DFT results

We ran DFT (PBE) on a (010)-oriented surface of AlAsPTl [Pm] (slab thickness = 14.6 Å) and found that its electron affinity is 4.4 eV.

We ran DFT-LDA on a sheet of GeO [P4/nmm] (3 layers) and found that its electron affinity is 4.1 eV.

When a (100)-oriented surface of Ge₂SiSn [C2/m] (hydrogen-terminated film, 20.5 Å thick) is calculated with HSE06 hybrid DFT, the electron affinity is 4.0 eV.

We ran HSE06@PBE on a (010)-oriented surface of RbTeTl [Pnma] (slab thickness = 10.2 Å) and found that its electron affinity is 2.3 eV.

We ran DFT (PBEsol) on a nanosheet of HSi₃ and found that its electron affinity is 3.8 eV.

When a (112̄0)-oriented surface of AgGaSeTe [P3m1] (slab thickness = 3.8 Å) is calculated with DFT (PBEsol), the electron affinity is 4.0 eV.

In experiments on GaN (wurtzite, P63mc), the electron affinity is 4.1 eV (298 K). We ran vdW-DF on a (110)-oriented surface of zinc-blende GaN (slab thickness = 8.0 Å) and found that its electron affinity is 4.3 eV.

We ran PBE+D3(BJ) on a nanosheet of O₄PbSn₃ [Amm2] (1 monolayer) (remark: doubtful) and found that its electron affinity is 2.7 eV.

When a nanosheet of ClINiO₈ [R3] (2 monolayers) is calculated with PBE0 (remark: doubtful), the electron affinity is 6.3 eV.

When a (101)-oriented surface of GeMg₄Si [P4/mmm] (slab thickness = 14.5 Å) is calculated with HSE03, the electron affinity is 2.8 eV.

Experiment gives O2Ti (rutile, P42/mnm) an electron affinity of 3.9 eV (approximate). We ran DFT-LDA on a (110)-oriented surface of rutile O₂Ti (slab thickness = 12.9 Å) and found that its electron affinity is 5.7 eV.

In the lab, ClNa (Fm-3m) shows an electron affinity of 0.5 eV (single crystal, from Ag vacuum threshold minus Ag contact barrier, internal photoemission threshold). When a (110)-oriented surface of ClNa (slab thickness = 8.0 Å) is calculated with PBE+D3, the electron affinity is 2.1 eV.